compound  space group  case  functional  remark  result
Ni2Al3  P-3m1  F migration by the interstitial mechanism  RPBE on rescaled r2SCAN geometries  not checked against measurements; one hop wasn't confirmed by a DFT saddle, so a barrier may be higher; reaching this path from the most stable site may cost more  migration barrier for 3D diffusion without ZPE correction 3.08 eV; Em for 3D diffusion (incl. r2SCAN ZPE) 3.06 eV
Co  Fm-3m  migration of the S interstitial, FM  r2SCAN on rescaled RPBE geometries  not checked against measurements; this functional tends to overestimate metals' moments  migration barrier for 3D diffusion without ZPE correction 1.05 eV; migration energy Em for three-dimensional diffusion including RPBE ZPE 1.03 eV
Pt  Fm-3m  migration of the I interstitial, via a kick-out step in which I replaces a lattice Pt atom  r²SCAN  not checked against measurements; run without spin, though r2SCAN would give the crystal moments; the small cell strains the interstitial, raising its energy; the small cell strains the saddle, raising its energy  migration barrier for 3D diffusion without ZPE correction 0.49 eV; zero-point-corrected energy barrier to three-dimensional migration 0.48 eV
RuO2  P42/mnm  migration of the C interstitial  PBEsol on rescaled r2SCAN geometries  not checked against measurements; run without spin, though r2SCAN would give the crystal moments; one hop wasn't confirmed by a DFT saddle, so a barrier may be higher  migration barrier for 3D diffusion without ZPE correction 1.21 eV; Em for 3D diffusion (incl. r2SCAN ZPE) 1.15 eV